Computed values

SCAN run on orthorhombic TaC [Cmcm] finished: density of states within about 0.2 eV of the Fermi level = 0.257 states/eV per atom, mean Fermi velocity = 7.553 10⁵ m/s
PBEsol+SOC run on MnCo2Pd [P3m1] finished: density of states within about 0.2 eV of the Fermi level = 1.160 states/eV per atom, largest spin moment on one atom = 3.232 μB, largest orbital moment on one atom, in size = 0.108 μB